Simulation summary

Compound, Symmetry, Method, Result
SrZnBiF, P4/nmm, DFT-r2SCAN, calculated minimum direct band gap 0.11 eV
Te2Se, P3m1, DFT-HSE06, calculated minimum direct band gap 0.78 eV
Li2HgCl4, No. 82, DFT-HSE06, calculated minimum direct band gap 4.34 eV
Cs2NiAuO4, P-1, r2SCAN+U, calculated minimum direct band gap 1.55 eV
CsAuO2, No. 51, r2SCANh, calculated minimum direct band gap 3.18 eV; crystallographic density D_x 5.70 g/cm³; formation energy with respect to competing phases 76 meV/atom
KZnP, No. 194, DFT-HSE06, calculated minimum direct band gap 1.67 eV
barium monouranate, No. 88, DFT-r2SCAN, calculated minimum direct band gap 1.98 eV
RbBi2BrF6, No. 65, r2SCAN+rVV10, calculated minimum direct band gap 4.42 eV
RbK2Cu3P2, No. 166, DFT-r2SCAN, calculated minimum direct band gap 1.51 eV
ordered Cs0.25K0.75F, No. 166, DFT-HSE06, calculated minimum direct band gap 7.84 eV; crystallographic density D_x 3.17 g/cm³; formation energy with respect to competing phases 17 meV/atom
YAgSe2, P212121, DFT-HSE06, calculated minimum direct band gap 2.06 eV
Li2FeF4, No. 5, r2SCAN+U, calculated minimum direct band gap 2.72 eV
NaMn2CuAs2, No. 129, DFT-r2SCAN, calculated minimum direct band gap 0.52 eV
NaIn5Se8, No. 216, r2SCAN+rVV10, calculated minimum direct band gap 0.17 eV
BiPoCl, No. 156, DFT-HSE06, calculated minimum direct band gap 1.34 eV
AlB4O6N, No. 186, DFT-HSE06, calculated minimum direct band gap 9.22 eV